Q: What does HSE06//r2SCAN+rVV10 give for H-terminated 4H-SiC(0001) (one H per top Si) with 9.2 H per nm² replaced by Cl (0.98 nm² slab cell) (remark: a rebuilt layer, which a real surface needn't reach; on the hexagonally stacked one of this polytype's two terraces; r2SCAN+rVV10 missed its lab check on level shifts)?
A: The E_vac(modified) − E_vac(unmodified), each relative to the potential deep in the slab is 0.70 eV.

Q: What does harmonic transition-state theory on rev-vdW-DF2 give for bond scission in (CH3)2NNH2* to give N(CH3)2* and NH2* on Mo(110) with a pre-existing CH2CHCH2 adlayer of density 2.7 nm⁻² (slab cell with a surface area of 1.12 nm²) (remark: this method missed its lab check on clean surfaces' barriers; the layer rearranges into a higher form than its reference, and a lower one may exist; any barrier to entering the layer is left out; may be too fast, as any rise to the separated fragments isn't counted)?
A: The decadic logarithm of the reactive sticking coefficient at 300 °C in the absence of blocking by the layer is -0.1.